First-principles data

Compound & Space group & Case & Functional & Remark & Formation enthalpy [eV atom⁻¹] & observed \\
\hline
Cd3ZnTe3Se & R3m & - & SevenNet-0 (machine-learned potential) & - & -0.52 & - \\
Mg3Cd & Pm-3m & - & r2SCAN & doubtful: it includes the strain energy of another functional's geometry & -0.05 & Mg3Cd (D019, P63/mmc): formation enthalpy -22 kJ/mol \\
tetragonal YPO$_{4}$ & - & - & PBE & doubtful: it includes the strain energy of another functional's geometry & -3.02 & - \\
tetragonal YInN$_{2}$ & I4$_{1}$/amd, No. 141 & - & MACE-MPA-0 (machine-learned potential) & - & -0.73 & - \\
trigonal Ta$_{3}$NbV$_{2}$N$_{6}$ & P3, No. 143 & - & PET-OMAD-S (machine-learned potential) & - & -1.25 & - \\
In2TeSe & R3m & sheet, 1 layer & PBE+D4 & - & -0.28 & - \\
hexagonal LaCuGe & P6$_{3}$/mmc, No. 194 & - & PBE & doubtful: it includes the strain energy of another functional's geometry & -0.62 & - \\
HfTiS4 & Cmmm & - & PET-MAD-S 1.6 (machine-learned potential) & - & -1.55 & - \\
zinc-blende AlAs & F-43m & - & PBE+D3 & doubtful: it includes the strain energy of another functional's geometry & -0.48 & formation enthalpy -116.3 kJ/mol (cubic, 298 K) \\
triclinic Bi$_{6}$Sb$_{2}$AsPO$_{8}$Cl$_{2}$ & P1, No. 1 & - & PBE & - & -0.94 & - \\
Hf2VSe6 & - & sheet & LDA & doubtful: it includes the strain energy of another functional's geometry & -1.02 & - \\
rhombohedral CuScAsCl & R3m, No. 160 & - & PBE+D3(BJ) & - & -0.68 & - \\
Ti2GeSi3 & C2 & - & PBE & - & -0.50 & - \\
rhombohedral In$_{3}$Ga$_{2}$As$_{3}$Sb$_{2}$ & R3m, No. 160 & - & PBE & - & -0.19 & - \\
Zr3Ga2 & P4/mbm & - & PBEsol & - & -0.58 & - \\
Ti3Nb & I4/mmm & - & PBEsol & doubtful: it includes the strain energy of another functional's geometry & 0.08 & - \\